When ordered Zr1.5Ti0.5HfGe2 in Amm2 is calculated with PET-MAD-S 1.6 (machine-learned potential), the compression modulus is 112 GPa.